Calculated properties

5-atom Mo cluster on the hydroxylated m-HfO2 (-111) surface, with terminal and bridging OH coverages of 2.3 and 2.3 nm⁻², lowest form found, unreacted with the surface; rev-vdW-DF2 (remark: the same calculation in r2SCAN+rVV10 missed its lab check; the intact adatom is only metastable; rests on an intact structure that is metastable against reacting with the surface); −E_form per atom of the adsorbed cluster, relative to isolated adatoms (positive = stable) 2.40 eV; binding energy of one atom to the rest of the adsorbed cluster, relative to an isolated adatom (positive if bound) 2.89 eV
AlRh [Pm-3m], random distribution of Ti on the Al sublattice, 11.8 per 100 lattice sites, or 24% of the Al sites, atoms at rest, averaged over directions; PBEsol + Kubo-Greenwood; electrical resistivity in the T → 0 limit 94.9 micro-ohm cm; residual resistivity per unit defect concentration 8.0 μΩ cm per % of sites
amorphous indium zinc oxide with an atomic In:Zn ratio of 1:2, 12 O atoms (those within 4 Å of the defect) at an O vacancy (charge 0; the missing O was bonded to 4 Zn; nearest metals Zn at 1.6 Å, Zn at 1.7 Å, Zn at 1.8 Å, Zn at 2.4 Å and Zn at 3.4 Å); DFT-r2SCAN (remark: not checked against measurements; a learned potential made the glass); site-averaged initial-state O 1s CLBE shift relative to the same sites without the defect -0.05 eV
MgO, defect pair of N substituting for O and N substituting for O, charge +1, spin 1/2, about D2h symmetry, nucleus: O with 6 Mg at 2.05 to 2.19 Å, 2.78 Å from the atom with the most spin, mean of 4 alike; r2SCAN on HSE06 geometries (remark: this charge is never the stable one; in a test radical the isotropic part was over 25% off the all-electron value); a_iso(¹⁷O) 1.93 MHz; uniaxial hyperfine constant b of the oxygen-17 nucleus (A∥ = a + 2b) -1.84 MHz
clean (0001) surface of ruthenium, C atom (bonded to 3 H and N; one of 4 alike) of intact adsorbed W(NtBu)2(NMe2)2, coverage 0.63 per nm²; r2SCAN ΔSCF on r2SCAN+rVV10 geometries (remark: not checked against measurements; partly dissociated, with a bond stretched by over 18%; at best metastable, as a reacted form is lower); core-level C 1s binding-energy shift (relative to C bonded to 3 H and N in gaseous W(NtBu)2(NMe2)2, after adding the adsorbate-free surface's work function) -0.54 eV; initial-state part of the C 1s shift (relative to C bonded to 3 H and N in gaseous W(NtBu)2(NMe2)2, after adding the adsorbate-free surface's work function) 1.58 eV; final-state (screening) part of the C 1s shift (relative to C bonded to 3 H and N in gaseous W(NtBu)2(NMe2)2, after adding the adsorbate-free surface's work function) -2.12 eV
AlN(10-10), with one F on each top Al and one H on each top N, B atom (in BCl2; bonded to 2 Cl, and to F of the surface) of reacted BCl3 (split into BCl2F (with F from the slab, with no bond to the surface) and Cl (on Al)), coverage 1.08 per nm²; PBEsol ΔSCF on r2SCAN+rVV10 geometries (remark: its lab check passed, but had no case like this; other products may be lower); B 1s binding energy (referenced to the vacuum level of the adsorbate-free surface, calibrated to one measured line) 200.13 eV
monoclinic ZrO2, Ag substituting for Zr, charge 0, spin 1/2, about C1 symmetry, nucleus: Zr with 7 O at 2.05 to 2.29 Å, 2.12 Å from the atom with the most spin; r2SCAN on HSE06 geometries (remark: a lower, rearranged state exists; the isotropic part lacks core polarization; in a test radical the isotropic part was over 25% off the all-electron value); anisotropic component (A∥ − A_iso)/2 of the ⁹¹Zr hyperfine tensor 0.57 MHz
a-Si2N2O (1.7 NH2 nm⁻², 3.4 OH nm⁻², 3.4 NH nm⁻²), etch step (*NH)2(*O)Si(OH) + HF(g) + H2O(g) → (*NH)2SiF(OH) + *OH + H2O(g) (HF breaking the Si-O back bond, with H2O as the proton's relay), at the Si that starts bonded to O at 1.62, O at 1.66, N at 1.70 and N at 1.73 Å, whose 1.66 Å bond breaks, 1.18 nm² cell; r2SCAN+rVV10 (remark: not checked against measurements; its edge-sharing tetrahedra may be unusually reactive; one patch of a glass that a learned potential made; one site of one small amorphous model; the surface is metastable, as it has a lower form); reaction energy from separated reactants to separated products -0.88 eV; ΔE (separated reactants → adsorbed products) -1.51 eV; desorption energy E_des of the volatile product 0.63 eV
a-Al2O3 (7.2 OH/nm²), band of the O-H stretch of hydrogen-bonded OH bonded to two Al (the higher in wavenumber of 2 such; one mode per cell) at the reacting site after the step O-H* + HfCl4 → O-HfCl3* + HCl, 1.1 nm² cell; DFT-PBEsol (remark: not checked against measurements; one small patch, and a learned potential made the glass; other bonds also changed, which the equation doesn't show; the product may have lower forms; rough, from few k-points); per-cell infrared absorption intensity summed over x and y in the surface plane 230 km/mol
rock-salt phase of Al0.75Sc0.25N containing 8.33 at.% Be (cation basis) and 8.33 at.% O (anion basis), stress-free, one quasi-random Al32Sc12Be4N44O4 cell; DFT-r2SCAN (remark: the same calculation in r2SCAN+rVV10 missed its lab check); energy relative to the wurtzite-type (B4) structure 204.3 meV per formula unit
threefold-coordinated Si atom bonded to two Si and one O, close to the HfO2/Si(001) interface, 0.6 Å into the Si from interface 2, the lower (001) face of Si against HfO2, total charge 0, reaction: Si• + H2O → Si-OH + H; HISS + transition-state theory with a kT/h prefactor (remark: one path at one site in one model; the released atom ends up bonded, not free; an end point may not be fully relaxed; more than one step, with one saddle converged; not checked against measurements); log10 of the ZPE-corrected reverse rate constant in s⁻¹ at 125 °C -5.3; log10 of the ZPE-corrected reverse rate constant in s⁻¹ at 400 °C 2.4
clean Si(001)-2×1, reaction Bi (adatom) + Si (top layer) → Bi (top layer) + Si (adatom) (an adatom's exchange into the top layer), 2.36 nm² cell; transition-state theory on HSE06-D3(BJ)//r2SCAN+rVV10 (remark: not checked against measurements; its electronic state is in doubt); log10 of k in 1/s for the activated step at a temperature of 400 °C 4.7; log10 of k in 1/s for the activated step at a temperature of 600 °C 6.6; log10 of k in 1/s for the activated step at a temperature of 800 °C 7.8; log10 of k in 1/s for the activated step at a temperature of 1000 °C 8.7